At the DFT (PBEsol) level, LaRuPbSi (P2₁/m, No. 11) (+2% uniaxial strain along [010], other dimensions held) shows a DOS within ~0.2 eV of EF of 0.425 states/eV per atom, an E_strain of 4.407 meV per atom and a stress along the uniaxial loading direction (positive for tension) of 3.200 GPa.
At the rev-vdW-DF2 level, HfPtSe4 (C2/m) shows a DOS within ~0.2 eV of EF of 0.135 states/eV per atom.
At the MS0 level, Ti3Nb3Au2 (R32) shows a DOS within ~0.2 eV of EF of 0.622 states/eV per atom.
According to DFT (r2SCAN), Mg₆Ag₂Ga (P3̄m1, No. 164) has a DOS within ~0.2 eV of EF of 0.274 states/eV per atom.
At the hybrid DFT (HSE06) level, Sr₂TiRuO₆ (Fm3̄m, No. 225) shows a DOS within ~0.2 eV of EF of 0.170 states/eV per atom, a spin polarization P close to the Fermi level of -100 % and a maximum site-projected spin moment of 1.301 μ_B.
According to LDA (VWN), GaBiSe₂Te (P3m1, No. 156) has a DOS within ~0.2 eV of EF of 0.095 states/eV per atom.
At the DFT-LDA level, UCuP2 (I4/mmm) shows a DOS within ~0.2 eV of EF of 1.383 states/eV per atom, a spin polarization P close to the Fermi level of 53.08 % and a maximum site-projected spin moment of 1.145 μ_B.
At the DFT (r2SCAN) level, Cu₃Fe₂Co (Pm, No. 6) shows a DOS within ~0.2 eV of EF of 0.530 states/eV per atom, a spin polarization P close to the Fermi level of -43.89 % and a maximum site-projected spin moment of 2.771 μ_B.